Calculated properties

SrPo₂O₂(BO₃)₂ [R3̄m, #166] by r2SCAN+rVV10 => total magnetic moment per atom 0.0 Bohr magnetons per atom
BaPbHf₂S₆ [Pmn2₁, #31] by HSEsol => V/N 23 A^3/atom
Ru₂OsGa₃Al₃ [P4/nmm, #129] by r2SCAN => total magnetic moment per atom 0.0 Bohr magnetons per atom
Pd5Au2In2 [Cmcm], (110) surface by r2SCAN => E_vac − EF 4.7 eV